DFT results

1. AlGaAs2 in Cm, (010) surface, 4.0 Å film: PBE+D3(BJ) ionization potential (IP) 5.48 eV
2. hawleyite (CdS), (110) face, film 10.4 angstroms in thickness: DFT-LDA ionization potential (IP) 6.14 eV [lab value: CdS (phase not stated): ionisation energy = 6.7 eV (single crystal, (110) face, 1x1 surface)]